r²SCAN run on monoclinic Al₁₁CaRh (C2/m, #12) finished: mean Bader charge (Ca) = 1.33 e, mean Bader charge (Rh) = -3.79 e, mean Bader charge (Al) = 0.22 e
HSE06 run on CaInCr2O8 (I-4m2) finished: theoretical least direct gap = 2.01 eV
r²SCAN run on TbCuAs2 (P4/nmm) finished: density = 8.25 g/cm³
r²SCAN run on Er2Zn17 (R-3m) finished: permittivity at 633 nm (ε1) = -0.92, permittivity at 633 nm (ε2) = 28
r²SCAN run on hexagonal CuSc₃Te₂Zr₃ (P6̄2m, #189) finished: electrons per atom (filled shells, Sc 3d) = 1.9, band centre from the Fermi level (filled shells, Sc 3d) = -1.36 eV, electrons per atom (filled shells, Zr 4d) = 3.4, band centre from the Fermi level (filled shells, Zr 4d) = -1.73 eV, electrons per atom (filled shells, Cu 3d) = 9.6, band centre from the Fermi level (filled shells, Cu 3d) = -3.56 eV
r2SCAN shifted to the HSE06 gap run on Ba2YCu5S6 (C2/m) finished: refractive index at 589 nm (at 18° from a) = 2.76, refractive index at 589 nm (at 20° from c) = 2.85, refractive index at 589 nm (along b) = 2.86
r²SCAN run on CrCoRuGa (F-43m) finished: colour CIELAB (L*) = 81, colour CIELAB (a*) = -2, colour CIELAB (b*) = 3, colour CIELAB (C*) = 4
r²SCAN run on Ce2PbH2 (I4/mmm) finished: states at the Fermi level per eV per atom of its element (Ce 5d) = 0.19, states at the Fermi level per eV per atom of its element (Ce 4f) = 0.28, states at the Fermi level per eV per atom of its element (Pb 6s) = 0.007, states at the Fermi level per eV per atom of its element (Pb 6p) = 0.19, states at the Fermi level per eV per atom of its element (H 1s) = 0.005